{"formula": "a-InGaZnO₄ (low density, 4.75 g/cc)", "case": "O atom (neighbours Zn at 1.90 Å (which has 4 O), In at 2.08 Å (4 O), In at 2.15 Å (5 O); 3.02 Å from the defect) at an O vacancy (charge +1; the missing O was bonded to 1 In and 2 Zn; nearest metals In at 1.9 Å, Zn at 2.4 Å, Zn at 2.7 Å, Ga at 3.2 Å and Ga at 3.4 Å)", "xc": "r2SCAN", "remark": "not checked against measurements; a learned potential made the glass; this form is never the stable one in HSE06", "Fermi contact coupling A_iso of ¹⁷O [MHz]": -87.0, "¹⁷O HFC tensor principal value of least magnitude [MHz]": -74.0, "principal value of A(¹⁷O) with the second-largest magnitude [MHz]": -74.0, "largest-magnitude principal component of the oxygen-17 hyperfine interaction [MHz]": -114}